Computed values

## F4LiMn (C2/m)
r²SCAN+U results
average voltage vs. Li down to 1.5 V: 2.59 V
capacity for lithium uptake on discharge to 1.5 V: 583 mAh/g
ΔV/V0 after Li uptake to a lower cutoff of 1.5 V: 21 %